Calculated properties

Compound & Symmetry & Method & Frequency of the lowest Γ-point optical mode (negative values denote imaginary frequencies) [cm⁻¹] \\
\hline
YSn$_3$N$_4$ & P6$_3$/mmc & PET-OMAD-S (machine-learned potential) & -56.09 \\
CdZn$_3$S$_3$Te & R3m & N12 & 69.61 \\
In$_2$Ga$_2$GeO$_8$ & C2/m & MACE-MPA-0 (machine-learned potential) & 91.47 \\
KIrS$_2$ & R$\bar{3}$m & MACE-MPA-0 (machine-learned potential) & 99.77 \\
Nb$_4$W$_2$RuCu & R$\bar{3}$m & SevenNet-0 (machine-learned potential) & 49.48 \\
TiVIr$_6$ & P$\bar{6}$m2 & PBEsol & 94.80 \\
Pt$_4$Cu$_3$AgSb$_8$ & P$\bar{3}$m1 & MACE-MPA-0 (machine-learned potential) & 39.19 \\
LiHfRh4Zn2 & P4/mmm & PET-MAD-S 1.6 (machine-learned potential) & 86.11 \\
K$_2$WF$_6$ & P$\bar{6}$2m & PET-OMat-S (machine-learned potential) & -327.7 \\
MnAl$_2$Sn & P6$_3$/mmc & MACE-MPA-0 (machine-learned potential) & 74.59 \\
CaBiAsO$_6$ & P312 & SevenNet-0 (machine-learned potential) & 95.10 \\
PdAuSn & F-43m & SevenNet-0 (machine-learned potential) & 76.45 \\